Computed values

Calculations on the Si_Ga-H_i associate in beta-gallium oxide (charge 0, at a 4-fold site of Ga, C1 symmetry, local vibrational mode: the highest of 5, mainly a stretch of Si-H) with r2SCAN meta-GGA yield a mode kinetic energy fraction on the defect H of 0.97.

With ωB97M-V//ωB97X-D3(BJ), we obtain for the gas-phase dissociation Cu(OH)(Me-amd)⁺ → Cu(Me-amd) + OH⁺ (Me-amd: N,N'-dimethylacetamidinato) (remark: not checked against measurements; the double hybrid and the other functionals disagree; a ground state's spin is unsure) a dissociation energy (T = 0 K) of 8.64 eV.

Calculations on one Nb atom on free-standing pristine monolayer 1H-MoTe2 (where it lands) with r2SCAN+rVV10 yield an atoms-in-molecules (AIM) charge on Nb of 0.70 e, a Nb magnetic moment (Hirshfeld) of 2.94 μB, a net spin moment of 5 μB, a r_min(Nb–Te) of 2.69 angstrom and a r_min(Nb–Mo) of 3.22 angstrom.

With ωB97X-D3(BJ), we obtain for the reactant complex of the gas-phase protolysis NbI5 + HCOOH → Nb(HCOO)I4 + HI (singlet) a H–I distance (bond formed in the reaction) of 2.44 angstrom and a hydrogen-iodine bond order from Mayer analysis for the bond that the reaction forms of 0.14.

Calculations on gaseous RhF6 (10 Pa mixed with 100 Pa of N2) with unimolecular rate theory on ωB97M(2)//PBE0-D3(BJ) (remark: the same calculation in ωB97M-V missed its lab check on main-group rates; faster routes may be missing) yield a log₁₀ k_uni,tot (s⁻¹), upper bound for one-step decomposition at T = 100 °C of -9.1, a log₁₀ k_uni,tot (s⁻¹), upper bound for one-step decomposition at T = 200 °C of -4.0, a log₁₀ k_uni,tot (s⁻¹), upper bound for one-step decomposition at T = 300 °C of -0.9, a log₁₀ k_uni,tot (s⁻¹), upper bound for one-step decomposition at T = 400 °C of 1.1 and a temperature at which the upper bound on the total single-step unimolecular decomposition rate constant reaches 0.01 s⁻¹ of 260 °C.

With HSE06 hybrid DFT, we obtain for Ta_Si in diamond cubic silicon [#227] (charge 0, spin 1/2, about D2d symmetry, nucleus: Ta with 4 Si at 2.51 Å, part of the defect and with the most spin) (remark: transition-metal guests' couplings missed their lab check; much of the isotropic part may be the PAW potential's error; the PAW potential made test molecules' isotropic parts too large; the orbital term is left out, and may be large; the isotropic part lacks core polarization; in a test radical the isotropic part was over 25% off the all-electron value) a smallest-magnitude principal value of the ¹⁸¹Ta hyperfine coupling tensor of -44.6 MHz, a ¹⁸¹Ta principal hyperfine constant of second-largest magnitude of -44.7 MHz and a largest-magnitude principal value of A(¹⁸¹Ta) of -173 MHz.

Calculations on HfCl4 adsorbed on bare Co(0001) (coverage 1.19 per nm², intact) with r2SCAN+rVV10 (remark: this method missed its lab check) yield an adsorbate binding energy Eb (more negative = stronger binding) of -2.19 eV.

With HSE06 on r2SCAN geometries, we obtain for an O atom (bonded to 1 In, 1 Ga and 1 Zn at 1.82 to 2.10 Å) in amorphous mixed oxide of indium, gallium and zinc in the atomic proportions 1:2:1 (defect-free, melt-quenched sample 3) (remark: such values missed their lab check; a learned potential made the glass) an electric quadrupole coupling constant C_Q of the O-17 nucleus of 4.72 MHz.

Calculations on gas-phase ligand exchange between WO2Cl2 and Si2H6 to form WH(O)2Cl and SiH3SiH2Cl with transition-state theory with Eckart tunneling on PW6B95-D3(BJ)//ωB97X-D3(BJ) (remark: not checked against measurements) yield a log₁₀ of the second-order rate constant (cm³ molecule⁻¹ s⁻¹) in the infinite-pressure limit at 100 °C of -28.0, a log₁₀ of the second-order rate constant (cm³ molecule⁻¹ s⁻¹) in the infinite-pressure limit at 200 °C of -25.2, a log₁₀ of the second-order rate constant (cm³ molecule⁻¹ s⁻¹) in the infinite-pressure limit at 300 °C of -23.3 and a log₁₀ of the second-order rate constant (cm³ molecule⁻¹ s⁻¹) in the infinite-pressure limit at 400 °C of -22.0.

With rev-vdW-DF2, we obtain for V6Si5 [#72] a d_min(Si-Si) of 2.410 angstrom, a shortest silicon-vanadium distance of 2.359 angstrom and a d_min(V-V) of 2.410 angstrom.

Calculations on the gas-phase dissociative electron attachment e⁻ + MoCp2(NH2)2 → MoCp(NH2)2⁻ + Cp with ωB97M-V//ωB97X-D3(BJ) (remark: not checked against measurements; a ground state's spin is unsure) yield a reaction threshold energy from thermochemistry at 0 K of 1.84 eV.

Calculations on the monoclinic P21/c phase of HfO2 with 3.12% uncompensated vacancies on the O sublattice (in its most stable orientation for a coherent match to the (111) plane of the polar polymorph under +2% biaxial strain, Hf32O62 supercell) with DFT-LDA (remark: not checked against measurements) yield a theoretical band gap (counting any defect levels) of 1.02 eV.

With r2SCAN meta-GGA, we obtain for P substituting for Al at the coincidence interface of RuAl(110) with Si-terminated 3C-SiC(111) (most stable site, one solute atom per 1.64 nm², matched at 13:20 surface cells, rotated by 16.1°, SiC strained by 0.8% and -1.3%) (remark: an idealized interface, with no sites tried inside the SiC; the host has moments that may be an artifact) a shortest P-Ru distance from the solute of 2.37 angstrom, a shortest P-Si distance from the solute of 2.46 angstrom, a shortest P-Al distance from the solute of 2.94 angstrom, a Bader charge of solute P of -0.63 e and a V_Vor(P solute) of 13.0 Å3.

With ωB97M-V//r2SCAN+rVV10 with a CCSD(T) cluster correction, we obtain for the reaction O-SiMe2(NMe2)* + H → O-SiMe(NMe2)(CH2)* + H2 (hydrogen abstraction by a radical; following O-H* + SiMe2(NMe2)2 → O-SiMe2(NMe2)* + HNMe2; the grafted Si is bonded to one O of the surface) on low-cristobalite SiO2(101) with 4.9 single silanol groups per square nanometre (1.63 nm² surface cell) (remark: not checked against measurements) an energy of adsorption before reaction, with negative values for bound states of 0.00 eV, a net reaction energy including product desorption, from separated reactants to separated products of -0.04 eV, an E_rxn with the gaseous product still adsorbed, relative to the separated reactants of -0.12 eV and an E_des (product) of 0.08 eV.

With r2SCAN on r2SCAN+rVV10 geometries, we obtain for a freestanding (100)-oriented nonpolar Pbcn ZrO2 thin film with a thickness of 6 cation layers (indexing cell 5.0 Å × 5.6 Å × 5.2 Å, H2O uptake of 1 per 29 Å² per side) (remark: not checked against measurements; the Pbcn crystal isn't quite a minimum) an E_rel w.r.t. monoclinic P21/c bulk and H2O(g) at 0 K of 381.1 meV per cation.

Calculations on Nb3Ru5B2 [#127] (DFT-r2SCAN optimised crystal structure) with LAK + Boltzmann transport with a constant mean free path (remark: the same calculation in r2SCAN missed its lab check; so anisotropic that a polycrystal's value can lie far from the mean) yield an apparent carrier concentration from the magnitude of the mean Hall coefficient at 295 K of 0.191 ×10²² cm⁻³.

With rev-vdW-DF2, we obtain for Si in place of one Ru atom 2.1 Å below the Al/Ru-terminated RuAl(110) surface a signed vertical distance of Si above the clean slab's top atoms of -1.85 angstrom, a distance of Si from the ideal lattice position of 0.26 angstrom, a d_min(Si–Ru) of 2.41 angstrom, a d_min(Si–Al) of 2.69 angstrom, a QTAIM charge of Si of -0.08 e and a maximum host-atom displacement of 0.45 angstrom.

Calculations on Al diffusing by the vacancy mechanism in zirconium diboride [#191] (Zr-site substitutional–vacancy pair, vacancy also on the Zr site) with r2SCAN meta-GGA yield a Bader atomic charge of aluminum in the transition-state configuration of 1.91 e, a magnetic moment of Al at the transition state of 0.0 μB, a relaxation volume at the saddle point of -1.5 Å3, a shortest Al–B separation in the transition-state geometry of 2.29 angstrom and a shortest Al–Zr separation in the transition-state geometry of 2.69 angstrom.

With rev-vdW-DF2//r2SCAN+rVV10, we obtain for HfCl4 adsorbed on bare rutile SnO2(110) (coverage 0.78 per nm², intact) (remark: not checked against measurements; partly dissociated, with a bond stretched by over 18%; depends on the slab's thickness; at best metastable, as a reacted form is lower in r2SCAN+rVV10) an adsorbate binding energy Eb (more negative = stronger binding) of -2.65 eV.

With RPBE//rev-vdW-DF2, we obtain for molybdenum disilicide (211) [#139] (outer planes as cut: Mo/Si/Si/Mo at depths of 0.0/0.5/0.9/1.4 Å, axes: 3.2 × 3.2 × 7.9 Å) (remark: not checked against measurements) a work function φ of 3.56 eV. Experimentally, MoSi2 (I4/mmm) has a work function of 4.73 eV.

With r2SCAN+rVV10, we obtain for wurtzite ZnO with Be on 8.33% of the cation sites ((0001) film at -3% biaxial strain, one quasi-random Zn44Be4O48 cell, single domain) (remark: this method missed its lab check) an out-of-plane d33,f of a substrate-clamped film of 3.16 pm/V.

With DD-r2SCAN, we obtain for Li_C in diamond (carbon) (most stable configuration of each charge state) (remark: the spin is unsure) a lowest principal elastic dipole moment at charge 0 (positive sign: defect expands the lattice) of 13.1 eV, a middle principal value of the elastic dipole tensor Pij at q = 0 (positive = expands the crystal) of 18.5 eV and an elastic dipole tensor, max. principal value (q = 0, > 0 for expansion) of 18.5 eV.

With HSE06 hybrid DFT, we obtain for rhenium occupying one molybdenum site in a single layer of 2H-MoS2 in vacuum with both in-plane lattice constants reduced by 2% (remark: such sites, shapes and spins missed their lab check) a net spin magnetic moment (q = -1) of 0.0 μB, a shortest Re–S interatomic distance at charge -1 of 2.32 angstrom and a Bader (QTAIM) charge of the Re atom, q = -1 of 0.97 e.

Calculations on one potassium atom on free-standing graphene with a six-atom hole (one ring) whose 6 rim atoms each carry one hydrogen atom with RPBE on r2SCAN+rVV10 geometries (remark: the same calculation in r2SCAN+rVV10 missed its lab check) yield an E_sheet + E_free atom − E_sheet+atom at the most stable site of 0.85 eV, a transition-state energy relative to the isolated atom, for passage through the sheet of 0.89 eV, an energy at the global minimum site vs. adatom on the pristine sheet of 0.03 eV and an energy relative to an adatom on the pristine sheet at the transition state for passing through of 1.77 eV.

With DFT (PBEsol), we obtain for Nb5Ga3 [#140] (DFT-r2SCAN optimised crystal structure) an average Fermi velocity of 3.12 ×10⁵ m/s.

Calculations on an O atom (bonded to 1 In and 2 Ga; 3.07 Å from the defect) at an O vacancy holding one H (charge +1; as H on metal; the missing O was bonded to 1 Ga and 2 Zn; nearest metals Ga at 1.5 Å, Zn at 2.0 Å, Zn at 2.6 Å, Ga at 2.9 Å and Ga at 2.9 Å) in amorphous InGaZnO4 generated with a cooling rate of 3 K/ps with r2SCAN meta-GGA (remark: not checked against measurements; a learned potential made the glass; includes a lasting rearrangement of the glass; without the cell's charged background, about 0.2 eV higher per unit of positive charge; with the core hole its sign may differ) yield an initial-state oxygen 1s core-electron binding energy minus its mean value in the film without defects of 0.30 eV and an O 1s binding energy shift in the initial-state approximation, relative to the same atom without the defect of 0.02 eV.

Calculations on the bond scission of adsorbed CH2C(O)CHC(CH)O that gives CH2C(O)CHC(C)O* and H* on rhodium (211) with RPBE//rev-vdW-DF2 (remark: not checked against measurements) yield a ΔE_rxn (species adsorbed separately) of -0.32 eV.

With RPBE on r2SCAN geometries, we obtain for Al_Ta in tantalum hemicarbide [#164] (remark: not checked against measurements) a solution energy of Al relative to bulk Al and bulk Ta of 1.74 eV.

With r2SCAN+rVV10, we obtain for the reaction H2O(g) → OH* + H* (dissociative adsorption; OH goes to the In rest atom and H to the In adatom) at an adatom and the nearest rest atom (bare In and bare In) on clean InN(0001) surface with indium adatoms in a (2×2) arrangement (1.30 nm² surface cell) (remark: not checked against measurements) an energy of adsorption before reaction, with negative values for bound states of -1.05 eV and a reaction energy ΔE, separated reactants → product of -1.71 eV.

Calculations on interstitial Cu at the double Shockley stacking fault (6,2) on (0001) in SiC [P63mc] (4H polytype, Zhdanov numbers counted towards the Si face, charge +1) with HSE06 on r2SCAN geometries (VASP) (remark: not checked against measurements; uncertain by about 0.01 eV from the potential step across the fault) yield a ΔE_seg (most stable site in or adjacent to the polar fault vs. the side where the guest is lower in energy, < 0 if bound) of 0.006 eV.

Calculations on a single Cu adatom at an A-type step on Cu(111) with Ag in every other edge site with transition-state theory on r2SCAN+rVV10 (remark: this method missed its lab check on barriers; the added element's arrangement is assumed) yield a step-down hop rate per path at 25 °C of 0.052 s⁻¹, a step-down hop rate per path at 100 °C of 30 s⁻¹, a step-down hop rate per path at 250 °C of 42000 s⁻¹ and a step-down hop rate per path at 400 °C of 2.3e+06 s⁻¹.

Calculations on a freestanding (111)-oriented nonpolar Pbcn HfO2 thin film with a thickness of 5 cation layers (indexing cell 4.9 Å × 5.7 Å × 5.2 Å, H2O uptake of 4 per 48 Å² per side) with r2SCAN on r2SCAN+rVV10 geometries (remark: the same calculation in r2SCAN+rVV10 missed its lab check) yield a surface energy per unit area (mean of both faces, relative to the crystal and free H2O at 0 K) of -0.34 J/m² and an E_ads per H2O on the clean slab (negative if exothermic) of -1.369 eV.